cubic HfNbF6 (space group Fm-3m) was studied in TPSS (remark: doubtful: it includes the strain energy of another functional's geometry), where its formation energy per atom equals -2.93 eV/atom.
Within GGA-PBEsol, MnHg3Se4 (space group P-42m) is found to have a c44 of 20.51 GPa, a highest spin moment of any atom of 4.083 μB, a Poisson's ratio ν_H in the Hill approximation of 0.385, an isotropic aggregate V_P of 3.076 km s⁻¹, a v_t (polycrystal) of 1.331 km s⁻¹ and a Θ_D (elastic) of 148.6 K.
Ga2TaAsO8 (space group Cmmm) (-2.4% biaxial strain in the (010) plane) was studied in GGA-PBEsol (remark: without LO-TO splitting), where its maximum zone-center phonon frequency (no LO-TO splitting) equals 942 cm-1.
tetragonal Y3CuZn2 (space group P4/mmm) was studied in HISS, where its cell volume per atom equals 22.6 Å³ per atom.
Sn3GeTe4 (space group Pm-3m) was studied in r²SCAN, where its cell volume per atom equals 30.8 Å³ per atom.
Within HSE03, orthorhombic KNa2P (space group Pmmn) is found to have a Hill shear modulus of 10.91 GPa, a Hill-averaged Young's modulus of 27.12 GPa, a Poisson's ratio ν_H in the Hill approximation of 0.243, an isotropic aggregate V_P of 4.334 km s⁻¹, a v_t (polycrystal) of 2.526 km s⁻¹ and a Θ_D (elastic) of 274.1 K.
orthorhombic Ba2Mn4Pb3Ge (space group Amm2) was studied in GGA-PBEsol (remark: not the ground state), where its average DOS within approximately ±0.4 eV of the Fermi level equals 0.775 states/eV per atom, its spin polarization around the Fermi energy equals -20.92 %, its Hill shear modulus equals 23.89 GPa, its Hill-averaged Young's modulus equals 60.99 GPa, its highest Γ-point phonon frequency of the simulation cell equals 230.4 cm-1 and its highest spin moment of any atom equals 3.539 μB.
tetragonal Zr4Au (space group I4/mmm) was studied in HSE, where its lowest zone-center optical phonon frequency (negative if imaginary) equals 71.98 cm-1.